First-principles data

[DFT (PBEsol)] polar orthorhombic HfO2 (space group Pca2_1) with 3.12% of the cations replaced by Sr and 6.25% by Nb, cell and ions relaxed to zero stress, single Hf29Nb2SrO64 SQS cell, single-domain state, 1 along the long axis, 3 along P measured from the fluorite phase (remark: not checked against measurements): piezoelectric constant e33 = -1.34 C/m², piezoelectric constant e31 = -1.73 C/m², piezoelectric constant e32 = -1.46 C/m², piezoelectric constant e15 = -0.22 C/m², piezoelectric constant e24 = 0.76 C/m²
[DFT (r2SCAN)] amorphous In-Ga oxide (In:Ga = 1:5), O atom (bonded to 1 In and 2 Ga; 2.48 Å from the defect) at interstitial H (charge -1; as a hydroxyl; nearest metals Ga at 2.3 Å, Ga at 2.5 Å, Ga at 2.6 Å, Ga at 2.7 Å and Ga at 2.7 Å) (remark: such values missed their lab check; a learned potential made the glass; metals trap two of the electrons, and in HSE06 such forms are almost never as stable as charge +1; includes a lasting rearrangement of the glass): quadrupole coupling C_Q of ¹⁷O = 5.68 MHz, field-gradient asymmetry η = 0.44
[r2SCAN with a full core hole] non-crystalline In-Ga oxide of metal composition In:Ga = 1:2, O atom (neighbours Ga at 1.80 Å (which has 4 O), Ga at 1.86 Å (5 O), In at 2.33 Å (6 O); 2.6 Å from the defect) at an O vacancy (charge 0; the missing O was bonded to 3 Ga; nearest metals Ga at 1.6 Å, Ga at 2.0 Å, Ga at 2.1 Å, In at 3.3 Å and Ga at 3.4 Å) (remark: such values missed their lab check; a learned potential made the glass; includes a lasting rearrangement of the glass): shift of the onset of the O K-edge absorption (relative to the same atom without the defect) = -0.39 eV, shift of the centroid of the O K-edge absorption (relative to the same atom without the defect) = -0.38 eV
[RPBE-D3//r2SCAN+rVV10] Zr(NMe2)4 adsorbed on Ge(100)-(2×1), with one OH and one H on each dimer, and every OH on the same side of the row, 0.78 intact molecules per nm² (remark: not checked against measurements; at best metastable, as a reacted form is lower in r2SCAN+rVV10): adsorption energy (negative if bound) = -1.14 eV
[rev-vdW-DF2//r2SCAN+rVV10] GaF3(01-12) at its fivefold site, ligand transfer F* + SiHCl(CH3)2 → Cl* + SiHF(CH3)2, which hands Cl to a top Ga atom (originally bonded to 5 F), 2.01 nm² cell (remark: not checked against measurements; the ligand ends on another atom): reaction energy (from the most strongly bound state found to the separated products) = 1.18 eV
[rev-vdW-DF2] SiHCl3 adsorbed on Co/Si-terminated CoSi(100) precovered with 3.4 CO per nm², 1.17 nm² cell (remark: an adsorbed state may be short-lived): shortest bond from adsorbate Si to surface Co = 2.23 Å, shortest bond from adsorbate H to surface Co = 1.50 Å, longest Cl-Si bond length within the adsorbate = 2.12 Å, Si-H bond length within the adsorbate = 1.90 Å
[hybrid DFT (HSE06)] a-La2O3/a-HfO2 interface with a nearby oxygen vacancy, d = 5.2 Å from interface 2 into a-HfO2, local coordination 3 × Hf (remark: one site in one model; the glass itself may hold the carrier; not converged with the cell's size; this method missed its lab check): transition level above valence band of amorphous La2O3 (0/-1) = 4.08 eV, transition level below conduction band of amorphous La2O3 (0/-1) = 0.64 eV, transition level above valence band of amorphous HfO2 (0/-1) = 4.83 eV, transition level below conduction band of amorphous HfO2 (0/-1) = 0.73 eV
[hybrid DFT (HSE06)] IGZO (InGaZnO4) [P2/m], Zn on the Ga site adjacent to a Li-for-Zn substitution, Ga and Zn ordered in rows, charge -1, spin 1/2, about C1 symmetry, nucleus: O with 2 Ga at 1.85 to 1.90 Å and 1 Zn at 1.99 Å, 2.83 Å from the atom with the most spin: principal ¹⁷O hyperfine value (smallest in size) = 0.37 MHz, principal ¹⁷O hyperfine value (middle in size) = 0.80 MHz, principal ¹⁷O hyperfine value (largest in size) = -14.7 MHz, core-polarization part of the isotropic ¹⁷O hyperfine coupling = 3.88 MHz
[ωB97M-V/SMD//B3LYP-D4] first intermediate in the aqueous cleavage of the Si-H bond of Si(OH)3-H by NH2O⁻, 3 further explicit waters, etchant at 1 mol/L, associative path; at this point: adduct: Si-H Wiberg bond order (bond to the leaving group) = 0.78, intrinsic atomic orbital charge on the central Si = 1.62 e, intrinsic atomic orbital charge on the leaving H = -0.28 e
[optB88-vdW//rev-vdW-DF2] the reaction Cu(P(CH3)3)(acac)* → Cu(CH3C(O)CHC(CH2)O)(P(CH3)3)* + H* on Al-terminated θ-CuAl2(001) precovered with 21.9 Cu per nm², 1.83 nm² cell, acac: acetylacetonate (remark: the same calculation in rev-vdW-DF2 missed its lab check on clean surfaces' barriers; the surface itself rearranges; counts from the reactant's rearranged layer; the top may be too high, as its layer is in a higher form than the reactant's; the layer is metastable): energy of the transition state relative to the gas-phase reactant = -1.86 eV
[DFT (r2SCAN)] amorphous Ga-Zn oxide (Ga:Zn = 5:1), O atom (bonded to 3 Ga at 1.81 to 1.98 Å), defect-free, quenched sample 5 (remark: such values missed their lab check; a learned potential made the glass): quadrupole coupling C_Q of ¹⁷O = 5.83 MHz, field-gradient asymmetry η = 0.55
[r2SCAN+rVV10] (0001)-oriented wurtzite Al0.86B0.14N between shorted (111)-oriented tantalum electrodes, N = 8 cation planes, ordered supercell with zigzag chains of the less abundant cation, bcc Ta adapted to the film's in-plane lattice, single domain (remark: not checked against measurements; an electrode reconstructed; an interface reacted): out-of-plane zero-field polarization of the structure in the film's middle (counted from the layered hexagonal structure) = 137.7 μC/cm², electric displacement field in the film's middle = 136.8 μC/cm², out-of-plane strain in the film's middle (relative to the bulk at the same in-plane lattice) = 0.0 %
[LAK on r2SCAN geometries] In-Ga-Zn oxide (amorphous, 1:3:2 metal atomic ratio), O atom (bonded to 1 Ga and 2 Zn; 3.11 Å from the defect) at an O vacancy (charge +2; the missing O was bonded to 3 Ga; nearest metals Ga at 1.9 Å, Ga at 2.1 Å, Ga at 2.4 Å, Ga at 3.3 Å and Ga at 3.3 Å) (remark: such values missed their lab check; a learned potential made the glass; includes a lasting rearrangement of the glass): quadrupole coupling C_Q of ¹⁷O = 4.10 MHz
[ωB97M-V//ωB97X-D3(BJ)] the gas-phase protolysis W((CH3)3CN)2(N(CH3)2)2 + CH3OH → W((CH3)3CN)2(N(CH3)2)(CH3O) + HN(CH3)2 (remark: this method missed its lab check on transition metals' reaction enthalpies): reaction enthalpy at 298 K = -25.9 kJ/mol, Gibbs energy of reaction at 100 °C and 1 bar = -29.9 kJ/mol, Gibbs energy of reaction at 200 °C and 1 bar = -30.8 kJ/mol, Gibbs energy of reaction at 300 °C and 1 bar = -31.8 kJ/mol, Gibbs energy of reaction at 400 °C and 1 bar = -32.7 kJ/mol
[rev-vdW-DF2] antiparallel bilayer of GaSe-type AlSe on GaSe sliding from AbbA BaaB to AbbA CbbC stacking, anion positions in capital letters, lowest plane first, strained to remove the lattice mismatch (remark: not checked against measurements; sensitive to the choice of valence shells): interlayer binding energy (in AbbA CbbC stacking) = 15.81 meV/Å², sliding barrier (out of AbbA CbbC stacking) = 14.03 meV per unit cell, sliding barrier per area (out of AbbA CbbC stacking) = 1.140 meV/Å², sliding barrier (out of AbbA BaaB stacking) = 12.80 meV per unit cell, peak interlayer shear stress (out of AbbA CbbC stacking) = 269 MPa
[detailed balance with unit sticking on optB88-vdW//rev-vdW-DF2] Al(C2H5)Cl2 on Al-terminated Ni2Al3(10-11) (remark: the same calculation in rev-vdW-DF2 missed its lab check on binding energies): log10 of the desorption rate constant in s⁻¹ (200 °C) = -8.4, log10 of the desorption rate constant in s⁻¹ (300 °C) = -3.9, log10 of the desorption rate constant in s⁻¹ (400 °C) = -0.8